trigonal MoTa₅N₆ [P31m], C_N (next to 5 Ta), sublattice concentration 1/18 by hybrid DFT (HSE06) -> density of states within about 0.4 eV of the Fermi level 0.148 states/eV per atom
tetragonal IrTi₂ [I4/mmm], neutral V_Ir, 27 atoms/cell by DFT (r2SCAN) -> density of states within about 0.4 eV of the Fermi level 0.649 states/eV per atom
tetragonal Ga₆ZnHf [P4/mmm] by HISS -> density of states within about 0.4 eV of the Fermi level 0.322 states/eV per atom
rhombohedral In₂Au₂Pd₃ [R3̄m], Zn_Au, sublattice concentration 1/8 by DFT (r2SCAN) -> density of states within about 0.4 eV of the Fermi level 0.327 states/eV per atom
orthorhombic Cd₆SSe₅ [Cmmm] by DFT (LDA) -> density of states within about 0.4 eV of the Fermi level 0.368 states/eV per atom
tetragonal AlNi₂Nb [P4/mmm] by DFT (LDA) -> density of states within about 0.4 eV of the Fermi level 0.650 states/eV per atom
CrB-type yttrium monosilicide [Cmcm], Pt_Y, 12.5% Pt-doped by r2SCAN+SOC -> density of states within about 0.4 eV of the Fermi level 0.471 states/eV per atom
tetragonal NbTaTi₂N₄ [I4/mmm], S_N (next to 1 Nb, 1 Ta and 4 Ti), sublattice concentration 1/20 by r2SCAN+SOC -> density of states within about 0.4 eV of the Fermi level 0.416 states/eV per atom
Zr2Rh2InGa [Amm2] by DFT (r2SCAN) -> density of states within about 0.4 eV of the Fermi level 0.670 states/eV per atom, energy of mixing from ZrRhGa and ZrRhIn in the P-6m2 structure 24.13 meV/atom
rhombohedral GaRh₄Sc₃ [R3̄m], neutral Ga_Sc (14-fold site), 32 atoms/cell by hybrid DFT (HSE06) -> density of states within about 0.4 eV of the Fermi level 0.235 states/eV per atom
NbWMo2 [F-43m], Ti substituting for W, 1 in 8 by DFT (PBEsol) -> density of states within about 0.4 eV of the Fermi level 0.540 states/eV per atom
monoclinic Pt₂SrAs₂(001) slab [P2₁/c], thickness t = 13.3 Å by DFT (r2SCAN) -> density of states within about 0.4 eV of the Fermi level 0.423 states/eV per atom
cubic BiInRh [F4̄3m], Ir_Rh, sublattice concentration 1/8 by DFT (r2SCAN) -> density of states within about 0.4 eV of the Fermi level 0.423 states/eV per atom
orthorhombic Sc₃Te₄ [Pbam] by DFT (r2SCAN) -> density of states within about 0.4 eV of the Fermi level 0.383 states/eV per atom
orthorhombic Al₇Au₁₆Ge [Fmmm], near pair by hybrid DFT (HSE06) -> density of states within about 0.4 eV of the Fermi level 0.213 states/eV per atom
hexagonal Nb₂Zr₃Ge₃ [P6₃/mcm] by MVS -> density of states within about 0.4 eV of the Fermi level 0.539 states/eV per atom
rhombohedral Bi₂AgPtO₆ [R3], neutral V_O (4-fold site), 30 atoms/cell by DFT (r2SCAN) -> density of states within about 0.4 eV of the Fermi level 0.321 states/eV per atom
tetragonal NiCaAsN [P4/nmm], Sr_Ca, sublattice concentration 1/8 by DFT (PBEsol) -> density of states within about 0.4 eV of the Fermi level 0.378 states/eV per atom
tetragonal IrBa₂O₄ [I4/mmm], P_Ir, sublattice concentration 1/5 by DFT (r2SCAN) -> density of states within about 0.4 eV of the Fermi level 0.358 states/eV per atom
Hf5Sn4 [P63/mcm], neutral Sn vacancy (8-fold site), 36-atom cell by hybrid DFT (HSE06) -> density of states within about 0.4 eV of the Fermi level 0.414 states/eV per atom
δ-Ni₂Al₃, Mn_Al (6-fold site), sublattice concentration 1/18 by hybrid DFT (HSE06) -> density of states within about 0.4 eV of the Fermi level 0.236 states/eV per atom, spin polarisation near the Fermi level 1.92 %, net spin moment of the cell 4.783 μB, largest spin moment on one atom 4.205 μB
cubic RhV₁₅ [Pm3̄m], W_V (site 4 of 4), sublattice concentration 1/30 by DFT (PBEsol) -> density of states within about 0.4 eV of the Fermi level 1.352 states/eV per atom
Sr2Pt3PdAl4 [P-4m2], neutral Pt vacancy (4-fold site), 30-atom cell by hybrid DFT (HSE06) -> density of states within about 0.4 eV of the Fermi level 0.387 states/eV per atom
triclinic Al₃Ga₄Ag [P1̄], neutral V_Al (12-fold site), 32 atoms/cell by MS1 -> density of states within about 0.4 eV of the Fermi level 0.381 states/eV per atom
IrO3 [R-3c], neutral O interstitial, 32-atom cell by v2-sregTM -> density of states within about 0.4 eV of the Fermi level 0.549 states/eV per atom
cubic AlWTi₂ [Fm3̄m], Nb_Ti, sublattice concentration 1/16 by rev-vdW-DF2 -> density of states within about 0.4 eV of the Fermi level 0.678 states/eV per atom
HfZr4MoN6 [P3m1] by WC -> density of states within about 0.4 eV of the Fermi level 0.411 states/eV per atom
perovskite AlTi₃C, Nb_Al, 25% Nb-doped by WC -> density of states within about 0.4 eV of the Fermi level 0.789 states/eV per atom
Sc5Si2Te [Fmmm], I substituting for Te, 1 in 4 by MS0 -> density of states within about 0.4 eV of the Fermi level 1.083 states/eV per atom
monoclinic Sn₂TaHf₂Se₁₀ [C2/m] by HISS -> density of states within about 0.4 eV of the Fermi level 0.115 states/eV per atom
rhombohedral TaZr₃Y₃N₈ [R3̄m] by optB88-vdW -> density of states within about 0.4 eV of the Fermi level 0.181 states/eV per atom
trigonal YSr₂S₃ [P3̄m1], neutral Xeᵢ, 24 atoms/cell by SOGGA -> density of states within about 0.4 eV of the Fermi level 0.249 states/eV per atom